Within DFT-LDA, a sheet of GeBiSbTe4 [R3m] (2 layers) is found to have a theoretical band-gap energy of 0.46 eV. Experiment gives bulk GeBiSbTe4 (trigonal, R-3m) a band gap of 0.2 eV.
C1 Cl2 N2 Sr2 [C2/m, monoclinic] was studied in HSE06@PBE, where its theoretical band-gap energy equals 5.54 eV.
Within DFT-LDA, a 2D sheet of Br4 Ca1 Cd1 [P2/m, monoclinic] (1-layer slab) is found to have a theoretical band-gap energy of 3.40 eV.
zinc-blende AlP [F-43m, cubic] was studied in GW (G₀W₀@PBEsol), where its theoretical band-gap energy equals 2.24 eV. When it is measured, the band gap is 2.45 eV (zincblende, 298 K, indirect).